Computed values

compound; symmetry; functional; net spin moment [μB/atom]
Rh2YSi; Fm-3m, no. 225; DFT-r2SCAN; 0.19
Ga3Co4Ge; R3, no. 146; DFT-r2SCAN; 0.40
Ti2CaBaO6; Pmm2, no. 25; DFT-r2SCAN; 0.00
Mn3CoB4; Pm; DFT-r2SCAN; 0.84
In5AgSe8; P-42m, no. 111; DFT-r2SCAN; 0.00
AcSiSe3; P21/c; DFT-r2SCAN; 0.00
GaPd2Mg2; C2/c, no. 15; DFT-r2SCAN; 0.00
PdBi2O4; P4/ncc, no. 130; DFT-r2SCAN; 0.00
PtPd5Sr4P6; Immm, no. 71; DFT-r2SCAN; 0.00
RaSr2MgSi2O8; P-3m1; DFT-r2SCAN; 0.00
ZrCo3Si2; C2/m; DFT-r2SCAN; 0.00
BiCuTe2; P3m1; r²SCAN+rVV10; 0.00